GGA-PBEsol run on Co (space group Fm-3m), vacancy of Co, in the lowest form on its migration path finished: change in the total moment from the defect = -1.2 μB
LDA on r2SCAN+rVV10 geometries run on slab model of the tetragonal ZrO2 (100) surface (P42/nmc, free-standing, 8 cation layers), indices for (a, b, c) = (3.6, 3.6, 5.2) Å, 1 H2O(ads) per 37 Å² on each side (remark: not checked against measurements; it may have no barrier to the lower form; sensitive to the arrangement of H; only metastable) finished: magnitude of the difference between its faces' vacuum levels = 0.01 eV
r²SCAN run on S substituting for Al at the Σ7 (321)[-111] symmetric tilt grain boundary in CsCl-type NiAl, substituting for Al 2.1 Å from the boundary plane, one solute atom per 0.92 nm² (remark: not checked against measurements) finished: segregation energy from a substitutional site in bulk NiAl (negative if bound) = -0.80 eV
binary-encounter-Bethe (BEB) theory on Hartree-Fock orbitals with an ωB97M-V threshold run on gaseous GeH3(OH), name: hydroxygermane (remark: not checked against measurements) finished: total electron-impact ionization cross section at 100 eV = 5.89 Å², total electron-impact ionization cross section at 200 eV = 4.67 Å², total electron-impact ionization cross section at 500 eV = 2.74 Å², total electron-impact ionization cross section at 1000 eV = 1.66 Å²
HSE06 on r2SCAN geometries run on amorphous form of InGaZnO4, nearest metal to an H on metal at an O vacancy holding one H (charge +1) (remark: such values missed their lab check, which had only other elements; a learned potential made the glass; some sites aren't minima in HSE06; some sites include a lasting rearrangement of the glass) finished: size of the quadrupole coupling C_Q of ¹¹⁵In (mean over 9 sites where that is In) = 268 MHz, size of the quadrupole coupling C_Q of ¹¹⁵In (lowest of 9 sites where that is In) = 115 MHz, size of the quadrupole coupling C_Q of ¹¹⁵In (highest of 9 sites where that is In) = 415 MHz, scatter (1σ) of the size of the quadrupole coupling C_Q of ¹¹⁵In (over 9 sites where that is In) = 98 MHz, size of the quadrupole coupling C_Q of ¹¹⁵In (mean over the 4 sites where it's bonded to 4 O and 1 H) = 310 MHz, size of the quadrupole coupling C_Q of ¹¹⁵In (mean over the 4 sites where it's bonded to 5 O and 1 H) = 198 MHz
GGA-PBEsol run on Al3Ir (space group P6_3/mmc), randomly distributed Al vacancies, defect-to-lattice-site ratio 6.2:100, corresponding to 8% of the aluminum positions (remark: the perfect host distorts too) finished: root-mean-square displacement of the atoms from their lattice sites = 0.19 Å, largest principal strain against the perfect crystal at equal volume (in any cell, uncertain by up to 2 points) = 1.7 %
RPBE//rev-vdW-DF2 run on CH3C(CH2)NCCH2 on Si-terminated NiSi2(111) (remark: the same calculation in rev-vdW-DF2 missed its lab check) finished: adsorption energy (negative if bound) = -1.18 eV, formation energy (against CH4(g), NH3(g) and H2(g)) = 6.87 eV
r2SCAN+rVV10 run on amorphous SiO2 surface bearing 4.1 OH groups per nm², reaction O-H* + O-SiH2I* → (O)2SiH2* + HI (later ligand exchange; following O-H* + SiH2I2 → O-SiH2I* + HI; the grafted Si is bonded to one O of the surface), slab model with a 1.45 nm² lateral cell (remark: one patch of a glass that a learned potential made) finished: lower bound on the transition state's imaginary frequency = 27 cm-1
ωB97M-V/SMD//B3LYP-D4 run on aqueous cleavage of the Si-N bond of Si(NH2)2(OH)-NHSiH3 (a cluster model of silicon nitride) by acetic acid, 3 extra explicit H2O, [etchant] = 1 M, associative pathway (remark: this method missed its lab check) finished: electronic energy of the reactant complex relative to the separated reactants = -56.1 kJ/mol, electronic energy of the first transition state relative to the separated reactants (Si-O forms) = -28.4 kJ/mol, electronic energy of the first intermediate relative to the separated reactants (adduct) = -65.5 kJ/mol, electronic energy of the second transition state relative to the separated reactants (H transfer) = -45.2 kJ/mol, electronic energy of the second intermediate relative to the separated reactants (adduct) = -78.0 kJ/mol, electronic energy of the third transition state relative to the separated reactants (H transfer) = -72.3 kJ/mol
r2SCAN+rVV10 run on Y-doped zinc-blende GaN (4.17% of cations replaced), zero stress, one Ga46Y2N48 special quasirandom structure (SQS) finished: mean Bader charge of Ga = 1.65 e, mean Bader charge of Y = 1.99 e, mean Bader charge of N = -1.66 e
r2SCAN+rVV10//rev-vdW-DF2 run on SiClCH3 adsorbed on the silicon-terminated (021) face of the C49 polymorph of TiSi2 (a axis shortest, b axis longest) (remark: the same calculation in rev-vdW-DF2 missed its lab check) finished: formation energy (against CH4(g), SiH4(g), HCl(g) and H2(g)) = -1.44 eV
GGA-PBEsol run on RP Ca3Sn2O7, unstressed polar Cmc2₁ phase, ideal Ruddlesden-Popper axes with a ≤ b (remark: not checked against measurements) finished: mean polar displacement of Sn along a = 0.025 Å, mean polar displacement of Sn along b = 0.025 Å, mean polar displacement of Sn along c = 0.000 Å, ionic polarization from formal charges = 12.4 μC/cm²
DD-RSH-CAM run on β-Ga2O3 (space group C2/m), Ca on the Ga site, Wyckoff position 4i, 6-fold coordinated by O, average bond length 2.00 Å (remark: a lower state may be missing; a further charge may be stable; this method missed its lab check) finished: lowest stable charge = -1 e
r2SCAN+rVV10 run on pseudomorphic Mo overlayer on Mg(0001), 1 atomic layer finished: work function = 3.81 eV, shortest distance from the first layer to substrate Mg = 2.86 Å, magnitude of the top layer's Hirshfeld spin moment per atom = 2.83 μB, top layer's d-band centre relative to the Fermi level = 0.12 eV
r2SCAN+rVV10 run on LaF3(0001), reaction La* + 3 F* + CH3COOH(g) → La vacancy + LaF2(CH3COO)(g) + HF(g) at a top La atom (originally bonded to 9 F), 1.33 nm² cell (remark: this method missed its lab check on which materials etch) finished: overall reaction energy per atom removed = 6.10 eV
vdW-DF2 run on TaF5 on clean Cu(111), molecular adsorption, coverage 1.14 nm⁻² finished: shortest bond from adsorbate Ta to surface Cu = 3.33 Å